Computed values

We ran r²SCAN on the Pt_Au defect (site 1 of 2) in Sn2CuAu (space group P-1) (site fraction 1/6) and found that its lattice parameter a is 4.245 Å, its cell parameter along the b axis is 5.267 Å, its lattice parameter c is 11.21 Å, its average bond length at the dopant site (8 nearest neighbors) is 2.717 Å and its per-atom volume change ΔV/V0 is -1.152 %.
When the P_Ge defect (site 1 of 2) in ordered Ge0.375Si0.625 (space group I-42m) (site fraction 1/12) is calculated with r²SCAN, the lattice parameter a is 5.538 Å, the lattice parameter c is 10.85 Å, the average bond length at the dopant site (4 nearest neighbors) is 2.346 Å and the per-atom volume change ΔV/V0 is -1.061 %.
When alpha-CTa2 (space group P-3m1) is calculated with r²SCAN, the lattice parameter a is 3.113 Å, the lattice parameter c is 4.947 Å, the D_calc is 14.95 g/cm^3, the mean nearest-neighbor separation is 2.192 Å and the minimum nearest-neighbour distance is 2.192 Å. In the lab, it shows a = 3.091 Å (α, hexagonal) and a density of 14.9 g/cm³ (X-ray density).
We ran r²SCAN on ordered GaP0.75As0.25 (space group Cc) and found that its lattice parameter a is 7.758 Å, its cell parameter along the b axis is 13.44 Å and its lattice parameter c is 7.480 Å.
When CdZn3SnO6 (space group R3m) is calculated with r²SCAN, the lattice parameter a is 3.382 Å and the lattice parameter c is 41.85 Å.
We ran r²SCAN on SnZnSc6N8 (space group P-42m) and found that its lattice parameter a is 4.878 Å and its lattice parameter c is 9.646 Å.
We ran r²SCAN on PdRhSrP2 (space group I-4m2) and found that its lattice parameter a is 4.171 Å and its lattice parameter c is 9.799 Å.
When Ga3In5Te2Se6 (space group P3m1) is calculated with r2SCAN+D3(BJ), the lattice parameter a is 3.998 Å and the lattice parameter c is 33.61 Å.
When Al4NiCoRu2 (space group P4/mmm) is calculated with r²SCAN, the lattice parameter a is 4.122 Å and the lattice parameter c is 5.831 Å.
When AlMoNbTi (space group P4mm) is calculated with r²SCAN, the lattice parameter a is 3.270 Å, the lattice parameter c is 6.138 Å, the D_calc is 6.673 g/cm^3, the mean nearest-neighbor separation is 2.748 Å and the minimum nearest-neighbour distance is 2.722 Å. Experiment gives AlMoNbTi (bcc, Im-3m) a density of 6.5 g/cm³.
We ran r²SCAN on the Cu_Nb defect in rock salt NbC (space group Fm-3m) (site fraction 1/16) and found that its lattice parameter a is 4.476 Å, its average bond length at the dopant site (6 nearest neighbors) is 2.255 Å and its per-atom volume change ΔV/V0 is -0.372 %.
We ran r²SCAN on Ge substituting for Al in NbRu2Al (space group Fm-3m) (1 in 8) and found that its lattice parameter a is 6.151 Å, its average bond length at the dopant site (8 nearest neighbors) is 2.665 Å and its per-atom volume change ΔV/V0 is -0.175 %.
When the Mg_Ag defect (10-fold site) in Ag2AuSr (space group R3m) (site fraction 1/16) is calculated with r²SCAN, the lattice parameter a is 4.696 Å, the lattice parameter c is 15.60 Å, the average bond length at the dopant site (10 nearest neighbors) is 3.057 Å and the per-atom volume change ΔV/V0 is 0.864 %.
When the As_Si defect (site 1 of 3) in Mn11Si5 (space group Pm-3m) (site fraction 1/10) is calculated with r²SCAN (remark: doubtful), the lattice parameter a is 5.636 Å, the average bond length at the dopant site (8 nearest neighbors) is 2.395 Å and the per-atom volume change ΔV/V0 is 3.571 %.
We ran r²SCAN on the F_N defect (next to 3 Mg and 3 Ta) in MnTa3Mg4N8 (space group R-3m) (site fraction 1/16) and found that its lattice parameter a is 6.149 Å, its lattice parameter c is 15.32 Å, its average bond length at the dopant site (6 nearest neighbors) is 2.330 Å and its per-atom volume change ΔV/V0 is 0.602 %.
When MoPd12Sn3 (space group P4/mmm) is calculated with r²SCAN, the lattice parameter a is 3.975 Å and the lattice parameter c is 15.94 Å.
We ran r²SCAN on In2AgAu9 (space group P4/mmm) and found that its lattice parameter a is 4.201 Å and its lattice parameter c is 12.29 Å.
When Zr2Ru3PdSi3 (space group Amm2) is calculated with r²SCAN, the lattice parameter a is 3.761 Å, the cell parameter along the b axis is 10.89 Å, the lattice parameter c is 6.668 Å, the D_calc is 8.224 g/cm^3, the mean nearest-neighbor separation is 2.519 Å and the minimum nearest-neighbour distance is 2.426 Å.
We ran r²SCAN on ordered GaAs0.875Sb0.125 (space group Pm) and found that its lattice parameter a is 9.644 Å, its cell parameter along the b axis is 4.039 Å and its lattice parameter c is 9.648 Å.
We ran r²SCAN on Cu2LaSrSb2 (space group P-3m1) and found that its lattice parameter a is 4.446 Å, its lattice parameter c is 8.936 Å, its D_calc is 6.483 g/cm^3, its mean nearest-neighbor separation is 2.828 Å and its minimum nearest-neighbour distance is 2.577 Å.
We ran r2SCAN+D3(BJ) on the Cl_Se defect (6-fold site) in rhombohedral Bi2Se3 (site fraction 1/21) and found that its lattice parameter a is 4.182 Å, its lattice parameter c is 28.96 Å, its average bond length at the dopant site (6 nearest neighbors) is 3.158 Å and its per-atom volume change ΔV/V0 is 0.747 %.
When RhCsSe2 (space group R3m) is calculated with r²SCAN, the lattice parameter a is 3.901 Å, the lattice parameter c is 23.37 Å, the D_calc is 6.370 g/cm^3, the mean nearest-neighbor separation is 2.780 Å and the minimum nearest-neighbour distance is 2.542 Å.
When the Pt_Li defect (next to 1 As, 3 Li and 2 Sb) in Li4Cs2AsSb (space group Pmm2) (site fraction 1/16) is calculated with r²SCAN, the lattice parameter a is 4.600 Å, the cell parameter along the b axis is 7.300 Å, the lattice parameter c is 6.980 Å, the average bond length at the dopant site (6 nearest neighbors) is 2.680 Å and the per-atom volume change ΔV/V0 is -0.749 %.
When B substituting for C in Mn3SnC (space group Pm-3m) (1 in 7) is calculated with GGA-PBEsol, the lattice parameter a is 3.850 Å, the average bond length at the dopant site (6 nearest neighbors) is 1.978 Å and the per-atom volume change ΔV/V0 is 0.795 %.
We ran r²SCAN on the Mo_Mg defect (site 2 of 2) in clinopyroxene MgGeO3 (space group C2/c) (25% Mo doping) and found that its lattice parameter a is 9.643 Å, its cell parameter along the b axis is 8.992 Å, its lattice parameter c is 5.301 Å, its average bond length at the dopant site (6 nearest neighbors) is 2.141 Å and its per-atom volume change ΔV/V0 is 3.657 %.
When SnAu2In2 (space group P21/m) is calculated with r²SCAN, the lattice parameter a is 4.750 Å, the cell parameter along the b axis is 4.763 Å, the lattice parameter c is 11.01 Å, the D_calc is 10.13 g/cm^3, the mean nearest-neighbor separation is 2.794 Å and the conventional unit-cell parameter β is 102.3 °.
When the Si_P defect in B8 AlP (2.78% Si doping) is calculated with r²SCAN, the lattice parameter a is 3.592 Å, the lattice parameter c is 5.744 Å, the average bond length at the dopant site (6 nearest neighbors) is 2.577 Å and the per-atom volume change ΔV/V0 is 0.377 %.
We ran HSE06+D3 on ZrSnS4 (space group C2/c) and found that its lattice parameter a is 12.15 Å, its cell parameter along the b axis is 7.372 Å, its lattice parameter c is 6.328 Å, its D_calc is 3.963 g/cm^3, its mean nearest-neighbor separation is 2.521 Å and its conventional unit-cell parameter β is 91.04 °.
We ran r2SCAN+rVV10 on the Fe_Mn defect in Ge2MnTe4 (space group R-3m) (site fraction 1/4) and found that its lattice parameter a is 3.979 Å, its lattice parameter c is 41.36 Å, its average bond length at the dopant site (6 nearest neighbors) is 2.736 Å and its per-atom volume change ΔV/V0 is -0.651 %.
When Li substituting for Ag (next to 8 Ag and 4 Zn) in Ag4Zn (space group C2/m) (1 in 28) is calculated with r²SCAN, the lattice parameter a is 4.854 Å, the cell parameter along the b axis is 14.65 Å, the lattice parameter c is 2.907 Å, the average bond length at the dopant site (12 nearest neighbors) is 2.833 Å and the per-atom volume change ΔV/V0 is -0.449 %.
When TaIrRhZn (space group I-4m2) is calculated with r²SCAN, the lattice parameter a is 4.102 Å and the lattice parameter c is 6.972 Å.
When Ga8Mn4MoTa11C8 (space group P3m1) is calculated with GGA-PBEsol, the lattice parameter a is 6.117 Å and the lattice parameter c is 12.98 Å.